Calculated properties

Q: What does DFT-r2SCAN give for monoclinic Mg<sub>3</sub>Au<sub>4</sub>Al<sub>2</sub> (C2/m, #12)?
A: The N(E<sub>F</sub>) including spin-orbit coupling is 0.27 per eV per atom.

Task: estimate the r²SCAN+rVV10 result for monoclinic C<sub>8</sub>H<sub>11</sub>FeO<sub>5</sub> (P2<sub>1</sub>/m, #11).
Answer: magnetic moment per atom 0.0 μB/atom

Q: What does r²SCAN+rVV10 give for monoclinic C<sub>7</sub>H<sub>4</sub>ClFO (P2<sub>1</sub>/c, #14)?
A: The VB1–VB2 splitting is 0.00 eV.

Task: estimate the DFT-r2SCAN result for tetragonal Sc<sub>4</sub>MgAl<sub>3</sub> (P4/mmm, #123).
Answer: (ρλ)_max (worst transport axis) 18.1 ×10⁻¹⁶ Ω m²

Task: estimate the DFT-r2SCAN result for tetragonal MgPdCu<sub>2</sub> (P4/mmm, #123).
Answer: hyperbolic bandwidth 0.00 eV and average interband contribution to Im(ε) in the 800–2500 nm range 31

Task: estimate the DFT-r2SCAN result for tetragonal Ti<sub>8</sub>Cu<sub>3</sub>Zn (P4/mmm, #123).
Answer: ε<sub>2</sub>^inter(0.5 eV) 60, ε<sub>2</sub>^inter(0.75 eV) 39, ε<sub>2</sub>^inter(1 eV) 36, ε<sub>2</sub>^inter(1.25 eV) 37, ε<sub>2</sub>^inter(1.5 eV) 30 and ε<sub>2</sub>^inter(2 eV) 27

Task: estimate the DFT-r2SCAN result for orthorhombic Mn<sub>6</sub>FeRu (Cmmm, #65).
Answer: number of electrons in occupied 3d states per Mn atom 5.6, normalized first moment of the occupied Mn 3d projected density of states about E<sub>F</sub> -3.18 eV, number of electrons in occupied 3d states per Fe atom 6.8, normalized first moment of the occupied Fe 3d projected density of states about E<sub>F</sub> -2.33 eV, number of electrons in occupied 4d states per Ru atom 7.7 and normalized first moment of the occupied Ru 4d projected density of states about E<sub>F</sub> -2.44 eV

Task: estimate the DFT-r2SCAN result for hexagonal Hf<sub>2</sub>Ni<sub>12</sub>P<sub>7</sub> (P-6, #174).
Answer: average interband contribution to Im(ε) in the 800–2500 nm range 43

Q: What does r²SCAN+rVV10 give for CH7CuN9 (C2/c)?
A: The C<sub>44</sub> is 14.7 GPa, the C<sub>55</sub> is 28.8 GPa, the C<sub>66</sub> is 12.5 GPa, the C<sub>15</sub> is 17.3 GPa, the C<sub>25</sub> is 8.7 GPa and the C<sub>35</sub> is 26.5 GPa.

Task: estimate the DFT-r2SCAN result for tetragonal MnPt<sub>2</sub>Zn (P4/mmm, #123).
Answer: N(E<sub>F</sub>) including spin-orbit coupling 0.27 per eV per atom and E<sub>coh</sub> with spin-orbit coupling 4.40 eV atom⁻¹

Q: What does DFT-r2SCAN give for trigonal K<sub>3</sub>ErSb<sub>2</sub>O<sub>6</sub> (P-3m1, #164) (remark: 4f levels left out)?
A: The ΔE<sub>hull</sub> is 0.0 meV/atom, the crystal density is 4.68 g/cc and the heat of formation with spin-orbit effects included is -2.191 eV atom⁻¹.

Task: estimate the DFT-r2SCAN result for FeCoPd2 (Cm).
Answer: (ρλ)_max (worst transport axis) 14.7 ×10⁻¹⁶ Ω m² and transport spin polarization P<sub>t</sub> 69 %

Q: What does DFT-r2SCAN give for trigonal La<sub>3</sub>Ag<sub>2</sub>In (P-3m1, #164)?
A: The magnetic moment per atom is 0.1 μB/atom.

Task: estimate the DFT-r2SCAN result for monoclinic CuNpSe<sub>2</sub> (P2<sub>1</sub>/c, #14).
Answer: Pugh's ratio B/G 1.88, longitudinal wave velocity 3.63 km/s, transverse sound velocity 2.03 km/s, mean sound velocity v<sub>m</sub> 2.26 km/s, Debye temperature θ<sub>D</sub> 239 K and minimum lattice thermal conductivity κ<sub>min</sub> 0.54 W/mK

Q: What does DFT-r2SCAN give for trigonal Ba<sub>6</sub>PtAgAu (P-31c, #163)?
A: The Ba 5d PDOS at E<sub>F</sub> (states/eV/Ba atom) is 0.51, the Pt 5d PDOS at E<sub>F</sub> (states/eV/Pt atom) is 0.039, the Ag 4d PDOS at E<sub>F</sub> (states/eV/Ag atom) is 0.009 and the Au 5d PDOS at E<sub>F</sub> (states/eV/Au atom) is 0.014.

Task: estimate the r²SCAN+rVV10 shifted to the HSE06 gap result for trigonal Fr<sub>2</sub>NpCl<sub>6</sub> (P-3m1, #164).
Answer: lowest photon energy with direct absorption coefficient α<sub>dir</sub> ≥ 1 μm⁻¹ 4.85 eV, calculated absorption onset energy minus bandgap 1.16 eV, lowest photon energy with direct absorption coefficient α<sub>dir</sub> ≥ 10 μm⁻¹ 4.93 eV, direct optical absorption coefficient α at λ = 589 nm 0.00 per μm and ideal PCE at 0.5 μm absorber thickness (direct transitions only) 0.1 %